Simulation summary

orthorhombic Si2GeO6 (C222, #21) / WC (remark: doubtful) / m_h* (harmonic average over directions): 2.748 m_e
orthorhombic Pt3CdO6 (Cmmm, #65), in the Pt3ZnO6 lattice / rSCAN (remark: doubtful) / m_h* (harmonic average over directions): 0.831 m_e